First-principles data

α-cristobalite SiO2(101) with 4.9 F atoms per nm², ligand transfer F* + Si(CH3)3(OCH3) → OCH3* + SiF(CH3)3, which hands OCH3 to a top Si atom (originally bonded to 3 O and 1 F), 1.63 nm² slab cell / RPBE//r2SCAN+rVV10 (remark: r2SCAN+rVV10 missed its lab check on barriers; a higher saddle may lie on the way) / activation energy Ea, referenced to the adsorbed state 1.66 eV / energy of the transition state relative to the isolated reactants 1.98 eV / reverse barrier height referenced to the adsorbed products 1.95 eV / effective barrier including desorption, defined as the largest rise from any state to a later state 1.98 eV